Calculated properties

Calculations on tetragonal ZrNiP2 [P4/nmm] with DFT-r2SCAN yield a mean phonon frequency ⟨ω⟩ for Zr atoms of 166 cm-1, a mean phonon frequency ⟨ω⟩ for Ni atoms of 195 cm-1 and a mean phonon frequency ⟨ω⟩ for P atoms of 282 cm-1.
With DFT-r2SCAN, we obtain for NiAs-type manganese bismuth a mean phonon frequency ⟨ω⟩ for Mn atoms of 146 cm-1 and a mean phonon frequency ⟨ω⟩ for Bi atoms of 73 cm-1.
Calculations on tetragonal Ag2CuInS4 [I-4] with DFT-r2SCAN yield a mean phonon frequency ⟨ω⟩ for Ag atoms of 83 cm-1, a mean phonon frequency ⟨ω⟩ for Cu atoms of 143 cm-1, a mean phonon frequency ⟨ω⟩ for In atoms of 116 cm-1 and a mean phonon frequency ⟨ω⟩ for S atoms of 242 cm-1.
With DFT-r2SCAN, we obtain for orthorhombic YRhSi [Pnma] a mean phonon frequency ⟨ω⟩ for Y atoms of 149 cm-1, a mean phonon frequency ⟨ω⟩ for Rh atoms of 136 cm-1 and a mean phonon frequency ⟨ω⟩ for Si atoms of 283 cm-1.
With r2SCAN+U, we obtain for orthorhombic Ba2La2Mn4O11 [Cmmm] a mean phonon frequency ⟨ω⟩ for Ba atoms of 106 cm-1, a mean phonon frequency ⟨ω⟩ for La atoms of 131 cm-1, a mean phonon frequency ⟨ω⟩ for Mn atoms of 284 cm-1 and a mean phonon frequency ⟨ω⟩ for O atoms of 367 cm-1.
Calculations on hexagonal Nd3MnAlS7 [P63] with DFT-r2SCAN yield a mean phonon frequency ⟨ω⟩ for Nd atoms of 105 cm-1, a mean phonon frequency ⟨ω⟩ for Mn atoms of 144 cm-1, a mean phonon frequency ⟨ω⟩ for Al atoms of 339 cm-1 and a mean phonon frequency ⟨ω⟩ for S atoms of 235 cm-1.
Calculations on monoclinic LiPr2(CN2)2F3 [C2/c] with DFT-r2SCAN yield a mean phonon frequency ⟨ω⟩ for Li atoms of 279 cm-1, a mean phonon frequency ⟨ω⟩ for Pr atoms of 143 cm-1, a mean phonon frequency ⟨ω⟩ for C atoms of 868 cm-1, a mean phonon frequency ⟨ω⟩ for N atoms of 572 cm-1 and a mean phonon frequency ⟨ω⟩ for F atoms of 277 cm-1.
With DFT-r2SCAN, we obtain for rhombohedral Ca3PtO6 [R-3] a mean phonon frequency of 325 cm-1, a TD derived from the average phonon frequency of 624 K, a maximum phonon gap of 34 cm-1, a phonon zero-point energy EZP of 60.5 meV/atom and a specific heat capacity at constant volume cV (T = 298 K) of 0.485 kJ/(kg K).
Calculations on monoclinic Mn2PdO6 [C2/m] with r2SCAN+U+rVV10 yield a mean phonon frequency ⟨ω⟩ for Mn atoms of 331 cm-1, a mean phonon frequency ⟨ω⟩ for Pd atoms of 271 cm-1 and a mean phonon frequency ⟨ω⟩ for O atoms of 499 cm-1.
With DFT-r2SCAN, we obtain for D022 HfGa3 [I4/mmm] a mean phonon frequency ⟨ω⟩ for Hf atoms of 129 cm-1 and a mean phonon frequency ⟨ω⟩ for Ga atoms of 146 cm-1.
Calculations on triclinic BaSc2(P2O7)2 [P-1] with DFT-r2SCAN yield a mean phonon frequency ⟨ω⟩ for Ba atoms of 75 cm-1, a mean phonon frequency ⟨ω⟩ for Sc atoms of 293 cm-1, a mean phonon frequency ⟨ω⟩ for P atoms of 646 cm-1 and a mean phonon frequency ⟨ω⟩ for O atoms of 517 cm-1.
With DFT-r2SCAN, we obtain for KGa3 [I-4m2] a mean phonon frequency ⟨ω⟩ for K atoms of 98 cm-1 and a mean phonon frequency ⟨ω⟩ for Ga atoms of 140 cm-1.
With DFT-r2SCAN, we obtain for monoclinic Ga2AlCrS6 [C2/c] a mean phonon frequency ⟨ω⟩ for Ga atoms of 182 cm-1, a mean phonon frequency ⟨ω⟩ for Al atoms of 272 cm-1, a mean phonon frequency ⟨ω⟩ for Cr atoms of 232 cm-1 and a mean phonon frequency ⟨ω⟩ for S atoms of 266 cm-1.
Calculations on monoclinic TlCr3S5 [C2/m] with DFT-r2SCAN yield a mean phonon frequency ⟨ω⟩ for Tl atoms of 38 cm-1, a mean phonon frequency ⟨ω⟩ for Cr atoms of 228 cm-1 and a mean phonon frequency ⟨ω⟩ for S atoms of 262 cm-1.
With DFT-r2SCAN, we obtain for tetragonal RbCuO [I4/mmm] a mean phonon frequency ⟨ω⟩ for Rb atoms of 83 cm-1, a mean phonon frequency ⟨ω⟩ for Cu atoms of 174 cm-1 and a mean phonon frequency ⟨ω⟩ for O atoms of 402 cm-1.
Calculations on monoclinic MoOF3 (molybdenum oxytrifluoride) [Cm] with r2SCAN+U+rVV10 yield a mean phonon frequency ⟨ω⟩ for Mo atoms of 277 cm-1, a mean phonon frequency ⟨ω⟩ for O atoms of 475 cm-1 and a mean phonon frequency ⟨ω⟩ for F atoms of 314 cm-1.
With r2SCAN+rVV10, we obtain for hexagonal LiBrO4·3H2O [P63mc] a mean phonon frequency ⟨ω⟩ for Li atoms of 360 cm-1, a mean phonon frequency ⟨ω⟩ for H atoms of 1682 cm-1, a mean phonon frequency ⟨ω⟩ for Br atoms of 328 cm-1 and a mean phonon frequency ⟨ω⟩ for O atoms of 404 cm-1.
With DFT-r2SCAN, we obtain for monoclinic Zn2VO3(PO4) [Cm] a mean phonon frequency ⟨ω⟩ for Zn atoms of 159 cm-1, a mean phonon frequency ⟨ω⟩ for V atoms of 408 cm-1, a mean phonon frequency ⟨ω⟩ for P atoms of 631 cm-1 and a mean phonon frequency ⟨ω⟩ for O atoms of 477 cm-1.
With DFT-r2SCAN, we obtain for tetragonal Ba2TaO4 [I4/mmm] a mean phonon frequency of 261 cm-1, a TD derived from the average phonon frequency of 501 K, a maximum phonon gap of 29 cm-1, a phonon zero-point energy EZP of 48.6 meV/atom and a specific heat capacity at constant volume cV (T = 298 K) of 0.286 kJ/(kg K).
Calculations on rhombohedral Ag6(PF6)F6 [R-3] with DFT-r2SCAN yield a mean phonon frequency of 241 cm-1, a TD derived from the average phonon frequency of 462 K, a maximum phonon gap of 174 cm-1, a phonon zero-point energy EZP of 44.8 meV/atom and a specific heat capacity at constant volume cV (T = 298 K) of 0.447 kJ/(kg K).
Calculations on chalcopyrite lithium indium telluride [I-42d] with r2SCAN+rVV10 yield a mean phonon frequency ⟨ω⟩ for Li atoms of 309 cm-1, a mean phonon frequency ⟨ω⟩ for In atoms of 117 cm-1 and a mean phonon frequency ⟨ω⟩ for Te atoms of 95 cm-1.
With r2SCAN+rVV10, we obtain for tetragonal MgGaAlTe4 [I-4] a mean phonon frequency ⟨ω⟩ for Mg atoms of 227 cm-1, a mean phonon frequency ⟨ω⟩ for Ga atoms of 160 cm-1, a mean phonon frequency ⟨ω⟩ for Al atoms of 283 cm-1 and a mean phonon frequency ⟨ω⟩ for Te atoms of 101 cm-1.
Calculations on monoclinic La5V2O12 [C2] with r2SCAN+U yield a mean phonon frequency ⟨ω⟩ for La atoms of 140 cm-1, a mean phonon frequency ⟨ω⟩ for V atoms of 328 cm-1 and a mean phonon frequency ⟨ω⟩ for O atoms of 382 cm-1.
With DFT-r2SCAN, we obtain for Ba2Cu2AlF12 [P-1] a mean phonon frequency of 273 cm-1, a TD derived from the average phonon frequency of 524 K, a maximum phonon gap of 57 cm-1, a phonon zero-point energy EZP of 50.8 meV/atom and a specific heat capacity at constant volume cV (T = 298 K) of 0.545 kJ/(kg K).
With r2SCAN+U, we obtain for Sr2ZrVO6 [P-1] a mean phonon frequency ⟨ω⟩ for Sr atoms of 124 cm-1, a mean phonon frequency ⟨ω⟩ for Zr atoms of 237 cm-1, a mean phonon frequency ⟨ω⟩ for V atoms of 313 cm-1 and a mean phonon frequency ⟨ω⟩ for O atoms of 387 cm-1.
With r2SCAN+U+rVV10, we obtain for NiRh2F12 [P-1] a mean phonon frequency ⟨ω⟩ for Ni atoms of 230 cm-1, a mean phonon frequency ⟨ω⟩ for Rh atoms of 285 cm-1 and a mean phonon frequency ⟨ω⟩ for F atoms of 329 cm-1.
Calculations on rhombohedral MgMn(CO3)2 [R-3] with r2SCAN+U yield a mean phonon frequency ⟨ω⟩ for Mg atoms of 312 cm-1, a mean phonon frequency ⟨ω⟩ for Mn atoms of 182 cm-1, a mean phonon frequency ⟨ω⟩ for C atoms of 1025 cm-1 and a mean phonon frequency ⟨ω⟩ for O atoms of 535 cm-1.
Calculations on orthorhombic AgInSnSe4 [Imma] with r2SCAN+rVV10 yield a mean phonon frequency of 129 cm-1, a TD derived from the average phonon frequency of 247 K, a maximum phonon gap of 0 cm-1, a phonon zero-point energy EZP of 23.9 meV/atom and a specific heat capacity at constant volume cV (T = 298 K) of 0.256 kJ/(kg K).
With DFT-r2SCAN, we obtain for PdRhO2 [R-3m] a mean phonon frequency of 380 cm-1, a TD derived from the average phonon frequency of 729 K, a maximum phonon gap of 113 cm-1, a phonon zero-point energy EZP of 70.7 meV/atom and a specific heat capacity at constant volume cV (T = 298 K) of 0.304 kJ/(kg K).
With DFT-r2SCAN, we obtain for Gd3Al5O12 garnet a mean phonon frequency ⟨ω⟩ for Gd atoms of 145 cm-1, a mean phonon frequency ⟨ω⟩ for Al atoms of 447 cm-1 and a mean phonon frequency ⟨ω⟩ for O atoms of 478 cm-1.
Calculations on perovskite HoGaO3 with DFT-r2SCAN yield a mean phonon frequency ⟨ω⟩ for Ho atoms of 137 cm-1, a mean phonon frequency ⟨ω⟩ for Ga atoms of 243 cm-1 and a mean phonon frequency ⟨ω⟩ for O atoms of 442 cm-1.
Calculations on monoclinic KLiYF5 (KLYF) [P21/c] with DFT-r2SCAN yield a mean phonon frequency ⟨ω⟩ for K atoms of 142 cm-1, a mean phonon frequency ⟨ω⟩ for Li atoms of 410 cm-1, a mean phonon frequency ⟨ω⟩ for Y atoms of 203 cm-1 and a mean phonon frequency ⟨ω⟩ for F atoms of 269 cm-1.